Simulation summary

formula  symmetry  functional  remark  energy difference ΔE with respect to the P-6m2 phase [meV/atom]
CoCu  R-3m  AM05  doubtful: it includes the strain energy of another functional's geometry  -16.90
gamma titanium aluminide  -  EAM (force field)  -  -107.4
rocksalt gallium(II) telluride  -  LDA  doubtful: it includes the strain energy of another functional's geometry  71.49
3C-silicon carbide  No. 216  GGA-PBEsol  doubtful: it includes the strain energy of another functional's geometry  -561.3
gamma-TiCu  -  GGA-PBEsol  doubtful: it includes the strain energy of another functional's geometry  -244.1
indium monosulfide  No. 225  LDA  doubtful: it includes the strain energy of another functional's geometry  64.48
NiFe  No. 221  MACE-MPA-0 (machine-learned potential)  -  46.39
InTe  R3m  r2SCAN+D3(BJ)  doubtful: it includes the strain energy of another functional's geometry  -0.38